DFT results

[PBEsol] ordered Mg₀.₇₅Zn₀.₂₅GeO₃ in #5: speed of sound (longitudinal, polycrystalline) = 6.645 km s⁻¹, transverse sound velocity v_t of the polycrystalline aggregate = 3.664 km s⁻¹, Debye temperature (elastic) = 547.1 K
[HSE06] perovskite gadolinium scandium oxide, +2% uniaxial strain parallel to [100]: magnetic moment per atom = 1.40 μB per atom
[r2SCAN] Cd₂Sn₃O₈ in #12 (remark: doubtful): hole effective mass m_h* harmonically averaged over directions = 2.840 m_e
[PBEsol] tetragonal zircon BiVO4 in I41/amd: Voigt–Reuss–Hill shear modulus = 37.11 GPa, Young's modulus (Voigt–Reuss–Hill average) = 101.1 GPa, c11 = 202.0 GPa, c12 = 44.87 GPa, c13 = 89.16 GPa, c33 = 284.5 GPa
[r2SCAN] TiZrSi2 in C2/m: Zr-site bond length averaged over the 12 nearest neighbours = 2.864 angstrom
[r2SCAN+rVV10] Ge₂As₂S₅ in #164: electron effective mass m* = 0.19 m_e
[r2SCAN] Ba₂LaRuO₆ in #148, -2% uniaxial strain parallel to [112̄0] (remark: not the ground state; without LO-TO splitting): highest optical phonon frequency at Γ = 741 cm^-1
[r2SCAN] CsVOBr₃Cl in #1: computed smallest direct gap = 1.121 eV
[SCAN] Ag₃Te₂ in #99: average DOS within approximately ±0.2 eV of the Fermi level = 0.459 states/eV per atom
[PET-OMat-S (machine-learned potential)] RhPt₄Au₄ in #139: Voigt–Reuss–Hill shear modulus = 41.84 GPa, Young's modulus (Voigt–Reuss–Hill average) = 116.9 GPa, c11 = 253.5 GPa, c12 = 138.0 GPa, c13 = 173.1 GPa, c33 = 222.4 GPa
[MACE-MPA-0 (machine-learned potential)] RuAl₇ in #10: min. optical phonon freq. at Γ (imag. as negative) = 92.73 cm^-1
[PBEsol] Zr2AuAg in P4/mmm: bulk modulus K = 126 GPa